{"compound": "titanium disilicide", "space_group": "P3_212", "system": "Ge_Ti, 1 in 9", "method": "rMS-RPBEl", "remark": "doubtful: it includes the strain energy of another functional's geometry", "substitution energy [eV]": 3.8}
{"compound": "Nb10Ta", "space_group": "C2/m", "method": "PET-MAD-S 1.6 (machine-learned potential)", "volume [Å³ per atom]": 18}